DFT results

DFT (r2SCAN) predicts that neutral antisite Zn on the Zr sublattice in cubic ZrCoZnIn (F4̄3m) (32-atom cell) has a density of states within about 0.4 eV of the Fermi level of 0.518 states/eV per atom, a spin polarisation near the Fermi level of -43.59 %, a net spin moment of the cell of 8.382 μB and a largest spin moment on one atom of 1.532 μB.
HISS gives the neutral Ge vacancy (site 2 of 2) in trigonal Zr₂Ge (P31m) (27-atom cell) a density of states within about 0.4 eV of the Fermi level of 0.449 states/eV per atom.
SCAN predicts that Al on the Si site in orthorhombic NiSi (Pmmn) (12.5% Al) has a density of states within about 0.4 eV of the Fermi level of 0.202 states/eV per atom.
DFT (r2SCAN) predicts that SnP2 (Pa-3) has a density of states within about 0.4 eV of the Fermi level of 0.190 states/eV per atom.
DFT (PBEsol) predicts that Se on the Br site (site 1 of 2) in tetragonal Rb₂WClBr₅ (I4mm) (1 in 20) has a density of states within about 0.4 eV of the Fermi level of 0.696 states/eV per atom.
DFT (PBEsol) predicts that TaMo2 (Fd-3m) has a density of states within about 0.4 eV of the Fermi level of 0.970 states/eV per atom, a shear modulus (Hill average) of 56.78 GPa, a Young's modulus (Hill average) of 158.4 GPa, an elastic constant C11 of 305.2 GPa, an elastic constant C12 of 222.6 GPa and an elastic constant C44 of 70.27 GPa.
DFT (PBEsol) predicts that Ti4Nb4Rh (I4/mmm) has a density of states within about 0.4 eV of the Fermi level of 1.330 states/eV per atom.
r²SCAN+D3(BJ) gives Hf4S3Se3Te2 (P1) a density of states within about 0.4 eV of the Fermi level of 0.147 states/eV per atom.
DFT (PBEsol) predicts that trigonal RaCoTeO₆ (P312) has a density of states within about 0.4 eV of the Fermi level of 0.399 states/eV per atom, a spin polarisation near the Fermi level of -80.95 % and a largest spin moment on one atom of 0.711 μB.
r²SCAN+rVV10 gives the neutral Se vacancy in trigonal Nb₂SSeTe₂ (P3m1) (24-atom cell) (remark: doubtful: the cells may differ in a second way, such as a distortion that only some of them made, so their differences needn't come from the stated change) a density of states within about 0.4 eV of the Fermi level of 0.502 states/eV per atom.
DFT (PBEsol) predicts that RuBiAs (P21/c) has a density of states within about 0.4 eV of the Fermi level of 0.647 states/eV per atom, a shear modulus (Hill average) of 40.08 GPa, a Young's modulus (Hill average) of 107.7 GPa, a Poisson's ratio (Hill average) of 0.343, a longitudinal speed of sound in a polycrystal of 4.046 km/s and a transverse speed of sound in a polycrystal of 1.977 km/s.
MS-B86bl predicts that Y8C3NSe4 (R-3m) has a density of states within about 0.4 eV of the Fermi level of 0.167 states/eV per atom.